DFT results

Crystal, Theory, Remark, Stretched Cu-Cl bond length in the TS geometry (bond breaking) [Å], Al-Cl bond length in the transition state (forming bond) [Å], TS imaginary mode frequency with a frozen slab (absolute value) [cm^-1], q_Bader(ads) at the TS [e], ZPVE correction to the forward barrier height [eV]
reaction AlH3* + CuCl* → AlH3Cl* + Cu* on Cu(111), rev-vdW-DF2, "a lower path, on which other bonds change too, may exist; further bonds break past the saddle", 3.25, 3.21, 50, -0.19, -0.01
surface reaction Al(CH3)3* + CuCl* ⟶ Al(CH3)3Cl* + Cu* on the Al-terminated (001) slab of θ-phase CuAl2, rev-vdW-DF2, -, 3.05, 2.99, 82, -1.24, 0.02